Task: estimate the r²SCAN result for NaTa4Bi (P4/nmm, #129).
Answer: energy of formation -0.03 eV/atom

Q: What does r²SCAN give for Ca6La14BeSn7O42 (R3, #146)?
A: The energy of formation is -3.06 eV/atom.

Q: What does r²SCAN+rVV10 give for MgHg2CdTe4 (I-42m, #121)?
A: The energy of formation is -0.46 eV/atom.

Task: estimate the r²SCAN+U result for GaCrO4 (Cmcm, #63).
Answer: energy of formation -1.83 eV/atom